We ran DD-RSH-CAM on $\mathrm{Sb_{P}}$ in zinc-blende AlP [F$\bar{4}$3m] (remark: not converged with the cell's size) and found that its (0/1+) thermodynamic transition level above the valence band edge is 0.29 eV and its (0/1+) thermodynamic transition level below the conduction band edge is 2.20 eV.